Computed values

crystal; symmetry; functional; remark; result; experiment
gallium niobate (GaNbO4); P2/c, #13; GGA-PBEsol; -; "mean electronic relative permittivity 5.494; long-wavelength refractive index (mean over directions) 2.344"; -
half-Heusler TiIrAs; F-43m, #216; GGA-PBEsol; doubtful; "mean electronic relative permittivity 18.95; long-wavelength refractive index (mean over directions) 4.353"; -
Sn2GeSiO8; P2/m, #10; r²SCAN; -; "mean electronic relative permittivity 3.933; long-wavelength refractive index (mean over directions) 1.983"; -
ScGaAl2N4; Pm; GGA-PBEsol; -; "mean electronic relative permittivity 5.562; long-wavelength refractive index (mean over directions) 2.358"; -
CsMgBi; P4/nmm; GGA-PBEsol; doubtful; "mean electronic relative permittivity 10.37; long-wavelength refractive index (mean over directions) 3.221"; -
YGaO3; R-3c, #167; GGA-PBEsol; -; "mean electronic relative permittivity 4.638; long-wavelength refractive index (mean over directions) 2.154; birefringence (extraordinary less ordinary index) -0.081"; -
V4Co4Si3Ge; P-43m, #215; GGA-PBEsol; doubtful; "mean electronic relative permittivity 28.14; long-wavelength refractive index (mean over directions) 5.305"; -
SiGeC4N8; P-43m, #215; GGA-PBEsol; -; "mean electronic relative permittivity 2.527; long-wavelength refractive index (mean over directions) 1.590; birefringence (extraordinary less ordinary index) 0.000"; -
Rb2SnBrCl5; I4mm, #107; GGA-PBEsol; -; "mean electronic relative permittivity 3.061; long-wavelength refractive index (mean over directions) 1.750"; -
SrBe2P2; I4/mmm, #139; DFT-LDA; doubtful; "mean electronic relative permittivity 11.86; long-wavelength refractive index (mean over directions) 3.444"; -
La3LuO6; Cm; GGA-PBEsol; -; "mean electronic relative permittivity 4.834; long-wavelength refractive index (mean over directions) 2.199"; -
NaH3Si2O6; Fdd2, #43; GGA-PBEsol; -; "mean electronic relative permittivity 2.403; long-wavelength refractive index (mean over directions) 1.550"; refractive index 1.523 (grumantite, at 589 nm, greatest principal value)
strontium metavanadate (SrV2O6); C2/m, #12; AK13; -; "mean electronic relative permittivity 4.603; long-wavelength refractive index (mean over directions) 2.146"; -
Be8Se7O; P3m1, #156; GGA-PBEsol; -; "mean electronic relative permittivity 6.199; onset of strong absorption (10 per μm) 4.163 eV; reflectance at 589 nm 21.74 %; refractive index at 589 nm 2.747; extinction coefficient at 589 nm 0.015; refractive index at 193 nm 2.978"; -
Zr2HfSiO8; I-4, #82; GGA-PBEsol; -; "mean electronic relative permittivity 4.926; long-wavelength refractive index (mean over directions) 2.219; birefringence (extraordinary less ordinary index) -0.066"; -
Cs2SnCl4Br2; I4/mmm, #139; N12; -; "mean electronic relative permittivity 2.769; long-wavelength refractive index (mean over directions) 1.664"; -
tribarium silicate (Ba3SiO5); P-43m, #215; PBEsol+D4; -; "mean electronic relative permittivity 3.620; long-wavelength refractive index (mean over directions) 1.903; birefringence (extraordinary less ordinary index) 0.000"; -
Ag2ClI; I-42d; GGA-PBEsol; doubtful; "mean electronic relative permittivity 4.961; long-wavelength refractive index (mean over directions) 2.227"; -
Na2LaSbTeS3; Pm; GGA-PBEsol; -; "mean electronic relative permittivity 8.284; long-wavelength refractive index (mean over directions) 2.878"; -
Mg3BePo4; P-43m, #215; GGA-PBEsol; doubtful; "mean electronic relative permittivity 7.867; long-wavelength refractive index (mean over directions) 2.805"; -
Zn2Ga2N2SO; Pm, #6; AK13; -; "mean electronic relative permittivity 5.236; long-wavelength refractive index (mean over directions) 2.288"; -
Fr3K2AgP2; R-3m, #166; GGA-PBEsol; doubtful; "mean electronic relative permittivity 7.658; long-wavelength refractive index (mean over directions) 2.767"; -
HBiSe2O6; Cmc21; HLE16; -; "mean electronic relative permittivity 3.130; long-wavelength refractive index (mean over directions) 1.769"; -
SnSO5; C2/c, #15; GGA-PBEsol; -; "mean electronic relative permittivity 3.114; long-wavelength refractive index (mean over directions) 1.764"; -